Calculated properties

When C28H16S2 [P21/c] (at 1.5 GPa) is calculated with rVV10, the lowest zone-center optical phonon frequency (negative if imaginary) is 16.72 cm^-1.
When Al5Cu4 [No. 2] is calculated with MACE-MPA-0 (machine-learned potential), the lowest zone-center optical phonon frequency (negative if imaginary) is 81.90 cm^-1.
We ran PBEsol on Co2Pt7 [No. 162] and found that its lowest zone-center optical phonon frequency (negative if imaginary) is 68.90 cm^-1.
We ran MACE-MPA-0 (machine-learned potential) on As2Pd4Sb2Zr3 [No. 121] and found that its lowest zone-center optical phonon frequency (negative if imaginary) is 61.30 cm^-1.
When PoTi [No. 194] is calculated with r2SCAN, the lowest zone-center optical phonon frequency (negative if imaginary) is 71.33 cm^-1.
When CaO3Pt [No. 186] is calculated with PBEsol, the lowest zone-center optical phonon frequency (negative if imaginary) is -186.7 cm^-1, the direction-averaged optical dielectric constant is 4.848 and the long-wavelength refractive index n∞ averaged over polarisation directions is 2.202.
We ran PET-OMat-S (machine-learned potential) on pyrochlore O7Sc2Si2 and found that its lowest zone-center optical phonon frequency (negative if imaginary) is -53.16 cm^-1.
We ran PBEsol on Bi3Sb [No. 229] and found that its lowest zone-center optical phonon frequency (negative if imaginary) is 15.80 cm^-1, its optical reflectivity at a wavelength of 589 nm is 97.47 %, its 589 nm refractive index is 0.192, its imaginary part of the refractive index at 589 nm is 5.379, its 193 nm refractive index is 1.229 and its imaginary part of the refractive index at 193 nm is 2.358.
When C24H10F24N10Co2 [No. 2] is calculated with rVV10, the lowest zone-center optical phonon frequency (negative if imaginary) is 29.41 cm^-1.
When BaPbTe2 [No. 123] is calculated with vdW-DF-C09, the lowest zone-center optical phonon frequency (negative if imaginary) is -41.43 cm^-1.
When Cu4IrPt5 [No. 123] is calculated with PBEsol, the lowest zone-center optical phonon frequency (negative if imaginary) is 40.37 cm^-1.
When Cd3Hg2S3Te2 [No. 119] is calculated with PBEsol, the lowest zone-center optical phonon frequency (negative if imaginary) is 17.17 cm^-1.